Calculated properties

| formula | space group | system | method | remark | result | measured |
|---|---|---|---|---|---|---|
| V2CSb | #194 | under biaxial strain of +1.5% in the (0001) plane | LDA | - | N(E) within ~0.2 eV of EF 1.012 states/eV per atom | - |
| SrAg4Zn | P-6m2 | - | HSE06 | doubtful | N(E) within ~0.2 eV of EF 0.384 states/eV per atom | - |
| Pt2NiSi3 | #160 | under biaxial strain of -3% in the (11-20) plane | SOGGA | - | N(E) within ~0.2 eV of EF 0.438 states/eV per atom | - |
| Hf2Ti2MoIr3 | #119 | under biaxial strain of +0.5% in the (001) plane | r2SCAN | doubtful: the average over energy may be far from the value at the Fermi level itself, and can even change the other way | N(E) within ~0.2 eV of EF 0.434 states/eV per atom | - |
| Co2PtNi3 | #156 | -3.6% equibiaxial strain in (0001), other strain components zero | AM05 | - | N(E) within ~0.2 eV of EF 1.131 states/eV per atom; DOS spin polarization near EF -68.34 %; maximum spin magnetic moment on a single atom 1.670 μB | - |
| CaAuGa6 | #123 | - | MS-PBEl | doubtful: the k-mesh, or the interpolation on it, may be too coarse | N(E) within ~0.2 eV of EF 0.284 states/eV per atom | - |
| SrMoPO2 | P4/mmm | - | r2SCAN | - | N(E) within ~0.2 eV of EF 0.305 states/eV per atom | - |
| Ir3AgCu4 | #8 | under biaxial strain of +1% in the (001) plane | PBEsol | - | N(E) within ~0.2 eV of EF 1.052 states/eV per atom; strain energy per atom 2.436 meV per atom; avg. in-plane stress (+ = tension) 2.856 GPa | - |
| Mn6GaGe | P4/mmm | +2% biaxial strain in the (100) plane, other dimensions held | r2SCAN | - | N(E) within ~0.2 eV of EF 0.850 states/eV per atom; DOS spin polarization near EF -26.58 %; maximum spin magnetic moment on a single atom 3.808 μB; strain energy per atom 2.439 meV per atom; avg. in-plane stress (+ = tension) -3.463 GPa | - |
| Ti5Ru3 | P4/mmm | +2.4% biaxial strain in the (100) plane | PBEsol | - | N(E) within ~0.2 eV of EF 0.744 states/eV per atom; strain energy per atom 20.18 meV per atom; avg. in-plane stress (+ = tension) 8.882 GPa | - |
| MgNi6Ga | #123 | - | HSE06 | - | N(E) within ~0.2 eV of EF 0.246 states/eV per atom; DOS spin polarization near EF -38.58 %; VRH shear modulus G 67.65 GPa; E_Hill 176.8 GPa; single-crystal elastic constant C11 191.5 GPa; single-crystal elastic constant C12 132.4 GPa | - |
| Mg2ScHg | I4/mmm | - | PBEsol | - | N(E) within ~0.2 eV of EF 0.409 states/eV per atom | - |
| Cu7Cd | #225 | at p = 10 GPa | PBEsol | - | N(E) within ~0.2 eV of EF 0.300 states/eV per atom | - |
| Co3PtCu | R3m | at 7.5 GPa | PBEsol | - | N(E) within ~0.2 eV of EF 0.920 states/eV per atom; DOS spin polarization near EF -65.43 %; maximum spin magnetic moment on a single atom 1.713 μB | - |
| AuAg | #141 | initial space group I41/amd | LDA (VWN) | - | N(E) within ~0.2 eV of EF 0.267 states/eV per atom; ⟨vF⟩ 11.97 10⁵ m/s | - |
| Ca2FePtO6 | R-3 | - | r2SCAN | - | N(E) within ~0.2 eV of EF 0.482 states/eV per atom; DOS spin polarization near EF 59.22 %; maximum spin magnetic moment on a single atom 3.594 μB | - |
| HfWSeTe3 | #6 | - | HSE06 | - | N(E) within ~0.2 eV of EF 0.449 states/eV per atom | - |
| Cs2Sc2Bi2S | #139 | - | SOGGA | - | N(E) within ~0.2 eV of EF 0.309 states/eV per atom | - |
| Co4Ga | I4/m | -3.6% biaxial strain in the (001) plane | LDA | - | N(E) within ~0.2 eV of EF 1.382 states/eV per atom; DOS spin polarization near EF -52.38 %; maximum spin magnetic moment on a single atom 1.176 μB; magnetocrystalline anisotropy energy (MAE, easy axis positive) 0.105 meV per atom; MAE density (easy axis if positive) 1.668 MJ/m³; M_orb for the most magnetic atomic species 0.057 μB | - |
| In3AlN3P | #156 | - | WC | - | N(E) within ~0.2 eV of EF 0.099 states/eV per atom | - |
| Ga5NAs4 | Imm2 | - | PBEsol | - | N(E) within ~0.2 eV of EF 0.027 states/eV per atom | - |
| UNCl | #129 | +3% [001] uniaxial strain | PBEsol | doubtful | N(E) within ~0.2 eV of EF 1.699 states/eV per atom; DOS spin polarization near EF 99.08 % | - |
| Bi5GeS4 | #87 | - | r2SCAN | - | N(E) within ~0.2 eV of EF 0.538 states/eV per atom | - |
| KReBr6 | #148 | under biaxial strain of -1% in the (0001) plane | r2SCAN | - | N(E) within ~0.2 eV of EF 0.506 states/eV per atom; DOS spin polarization near EF 99.97 %; maximum spin magnetic moment on a single atom 1.792 μB; strain energy per atom 0.670 meV per atom; avg. in-plane stress (+ = tension) -0.259 GPa | - |
| Zr3Se2 | #139 | at p = 4.5 GPa | GFN1-xTB (tight binding) | - | N(E) within ~0.2 eV of EF 2.784 states/eV per atom | - |
| Ti3NbC2N2 | #166 | - | r2SCAN | - | N(E) within ~0.2 eV of EF 0.367 states/eV per atom | - |
| YNiAl4Ge2 | #166 | - | r2SCAN | - | N(E) within ~0.2 eV of EF 0.167 states/eV per atom | - |
| Ta3VC4 | #221 | - | PBEsol | - | N(E) within ~0.2 eV of EF 0.434 states/eV per atom | - |
| Mo3PtB4 | #47 | +1.5% [100] uniaxial strain | HSE06 | - | N(E) within ~0.2 eV of EF 0.322 states/eV per atom | - |
| Ti5Te4 | I4/m | -1% uniaxial strain along [110] | GAM | doubtful: the average over energy may be far from the value at the Fermi level itself, and can even change the other way | N(E) within ~0.2 eV of EF 0.797 states/eV per atom | - |
| SrMnO3 | #167 | ferromagnetic order | PBEsol | - | N(E) within ~0.2 eV of EF 0.197 states/eV per atom; DOS spin polarization near EF 99.64 %; maximum spin magnetic moment on a single atom 2.458 μB | SrMnO3 (cubic perovskite, Pm-3m): ordered moment = 2.6 μB (for Mn) |
| Ir2NiCu2Al5 | #8 | under biaxial strain of +3% in the (010) plane | HSE12s | - | N(E) within ~0.2 eV of EF 0.291 states/eV per atom | - |